Simulation summary

With DFT-r2SCAN, we obtain for As1 Li1 Yb1 in No. 62 a bulk over shear modulus of 1.27, a longitudinal sound speed of 3.69 km/s, a transverse sound speed of 2.28 km/s, a mean sound speed of 2.52 km/s, a Debye temperature of 277 K and a minimum lattice thermal conductivity of 0.63 W/(m K). Calculations on Ba8 N2 S1 in No. 12 with r2SCAN+rVV10 (remark: metallic, and in good metals electrons carry most of the heat) yield a bulk over shear modulus of 2.29, a longitudinal sound speed of 2.01 km/s, a transverse sound speed of 1.05 km/s, a mean sound speed of 1.18 km/s, a Debye temperature of 94 K and a minimum lattice thermal conductivity of 0.17 W/(m K).